[HSE06] HfZrO2S2 (space group R3m): calculated lowest direct bandgap = 2.58 eV
[HSE06] Na2PdH4 (space group I4/mmm): calculated lowest direct bandgap = 3.48 eV, density ρ = 2.81 g cm⁻³, formation energy with respect to competing phases = -46 meV per atom